First-principles data

Within DFT (LDA), neutral C_Al in AlWC2 (space group P3m1, no. 156) (pure-element reservoirs, 36-atom supercell) (remark: doubtful: it includes the strain energy of another functional's geometry) is found to have a formation energy of 3.90 eV.
Neutral H_i in rock-salt LaSb (32-atom host supercell, Sb-rich regime) was studied in DFT-r2SCAN, where its formation energy equals 0.88 eV.
Within PET-OMat-S+D3(BJ) (machine-learned potential), neutral V_S (site 4 of 4) in ordered ZnS0.5Se0.5 (space group Pm, no. 6) (pure-element reservoirs, 32-atom supercell) is found to have a formation energy of 3.88 eV.
Within rMS-RPBEl, neutral Li_i in PdSrPO5 (space group C2/c, no. 15) (pure-element reservoirs, 32-atom supercell) (remark: doubtful: it includes the strain energy of another functional's geometry) is found to have a formation energy of -2.57 eV.
Neutral H_i in ordered In0.5Ga0.5P0.75As0.25 (space group R3m, no. 160) (pure-element reservoirs, 48-atom supercell) was studied in SOGGA (remark: doubtful: it includes the strain energy of another functional's geometry), where its formation energy equals 1.10 eV.
Within DFT-PBEsol, neutral V_Po in HfPo (space group P63/mmc, no. 194) (36-atom host supercell, Hf-rich regime) is found to have a formation energy of 1.49 eV.
Within r2SCAN+SOC, neutral V_Ba (next to 9 Ba, 1 In and 3 Mg) in InMg2Ba6 (space group Fmmm, no. 69) (pure-element reservoirs, 27-atom supercell) (remark: doubtful: it includes the strain energy of another functional's geometry) is found to have a formation energy of 1.54 eV.
Within DFT-HSE06, a neutral Zr-on-Hf antisite in HfZr2CrN4 (space group I-4m2) (32-atom cell, from the pure elements) (remark: doubtful: it includes the strain energy of another functional's geometry) is found to have a formation energy of -0.07 eV.
Within PET-OMat-S (machine-learned potential), a neutral Ti vacancy (next to 2 Al and 10 Ti) in Ti7Al (space group Fm-3m) (32-atom cell, Ti-rich) is found to have a formation energy of 2.00 eV.
Neutral V_Si (site 1 of 4) in Nb5Ti5Si6 (space group Cm, no. 8) (pure-element reservoirs, 48-atom supercell) was studied in DFT (LDA) (remark: doubtful: it includes the strain energy of another functional's geometry), where its formation energy equals 4.10 eV.
Within DFT-HSE06, a neutral S-on-Se antisite in ZrSnS3Se (space group Imm2) (24-atom cell, from the pure elements) (remark: doubtful: it includes the strain energy of another functional's geometry) is found to have a formation energy of -0.19 eV.
A neutral Zn vacancy (site 3 of 4) in Mg3ScZn8 (space group P3m1) (36-atom cell, from the pure elements) was studied in PET-OMat-S (machine-learned potential), where its formation energy equals 0.86 eV.
Neutral V_S (site 6 of 6) in Hg3Cd4S6Se (space group R3m, no. 160) (pure-element reservoirs, 42-atom supercell) was studied in TM (remark: doubtful: it includes the strain energy of another functional's geometry), where its formation energy equals 1.79 eV.
Neutral V_Ta in Rh2Ta (space group P63/mmc, no. 194) (36-atom host supercell, Rh-rich regime) was studied in DFT-HSE06 (remark: doubtful: it includes the strain energy of another functional's geometry), where its formation energy equals -1.22 eV.
Neutral V_Ru in NiRu2Y3 (space group P4/mmm, no. 123) (pure-element reservoirs, 24-atom supercell) was studied in r2SCAN+rVV10, where its formation energy equals 0.68 eV.
Within WC, a neutral In-on-Pd antisite in HfPd2In (space group P4/mmm) (32-atom cell, from the pure elements) (remark: doubtful: it includes the strain energy of another functional's geometry) is found to have a formation energy of 1.45 eV.
Within DFT-r2SCAN, neutral Au_Pt (next to 8 Pd and 4 Pt) in AuPd4Pt3 (space group C2/m, no. 12) (pure-element reservoirs, 32-atom supercell) is found to have a formation energy of 0.07 eV.
Neutral V_S in InTi4N2S (space group P-6m2, no. 187) (pure-element reservoirs, 32-atom supercell) was studied in DFT-r2SCAN, where its formation energy equals 3.53 eV.
Neutral Hf_Ta (site 2 of 3) in Ta5HfC6 (space group P-3m1, no. 164) (pure-element reservoirs, 48-atom supercell) was studied in r2SCAN+SOC (remark: doubtful: it includes the strain energy of another functional's geometry), where its formation energy equals -1.00 eV.
Within DFT-r2SCAN, neutral Sc_Hf in Hf6ScN8 (space group Fm-3m, no. 225) (pure-element reservoirs, 30-atom supercell) (remark: doubtful) is found to have a formation energy of -0.33 eV.
Neutral V_Al in a sheet of AlGeTe3 (pure-element reservoirs, 40-atom supercell) was studied in MACE-MPA-0+D3(BJ) (machine-learned potential), where its formation energy equals 2.13 eV.
A neutral Nb-on-W antisite (site 3 of 3) in NbW3S3Se5 (space group P3m1) (36-atom cell, from the pure elements) was studied in DFT-HSE06 (remark: doubtful: it includes the strain energy of another functional's geometry), where its formation energy equals -0.88 eV.
Within r2SCAN+D3(BJ)-ATM, neutral V_Cu in Cu2BeCl4 (space group I-42m, no. 121) (pure-element reservoirs, 35-atom supercell) is found to have a formation energy of -0.16 eV.
Within DFT (LDA), a neutral Sc vacancy in Sc2ZrO (space group Cmmm) (36-atom cell, from the pure elements) (remark: doubtful: it includes the strain energy of another functional's geometry) is found to have a formation energy of 2.72 eV.